{"formula": "3-hexyne adsorbed on Co(0001), with a full layer of H in fcc hollows", "case": "non-dissociative adsorption, θ = 1.19 nm⁻²", "xc": "r2SCAN+rVV10", "remark": "at best metastable, as a reacted form is lower in r2SCAN+rVV10", "d_min(C_ads-Co_surf) [angstrom]": 1.94, "largest C-C bond length change upon adsorption [angstrom]": 0.154}
{"formula": "CH3N(CH)CCH2 adsorbed on CoAl(110) exposing both Al and Co atoms", "xc": "rev-vdW-DF2", "d_min(C–Co), adsorbate C to surface Co [angstrom]": 1.89, "d_min(C–Al), adsorbate C to surface Al [angstrom]": 2.23, "d_min(N–Al), adsorbate N to surface Al [angstrom]": 2.46, "longest C-N bond length in the adsorbate [angstrom]": 1.47, "C-C bond length of the adsorbed species [angstrom]": 1.46}